{"compound": "α-cristobalite SiO2(101) with a single-silanol density of 4.9 nm⁻²", "system": "band of the skeletal bend at CH bonded to two C and Hf (the lower in wavenumber of 2 such; 2 modes per cell) at the reacting site after the step O-Hf(C5H5)(NMe2)2* → O-HfH(C5H5)(NMe2)* + MeN=CH2 (earlier: HfCp(NMe2)3 binds at O-H and loses NMe2 as HNMe2), 1.6 nm² supercell", "method": "PBEsol", "remark": "not checked against measurements; the product may have lower forms", "infrared intensity (per cell, field normal to the surface) [km/mol]": 0.3}
{"compound": "otherwise H-terminated Si(110)", "system": "band of the bend of SiH bonded to three Si (6 modes per cell) at the reacting site after the step SiHCl3(g) → SiHCl2* + Cl* (at two bonded surface atoms (bare Si and bare Si)), 1.3 nm² supercell", "method": "r²SCAN+rVV10", "remark": "not checked against measurements; this method's intensities are noisy on Si and Ge, and weak ones by twofold or more; the product may have lower forms", "infrared intensity (per cell, field normal to the surface) [km/mol]": 3.6}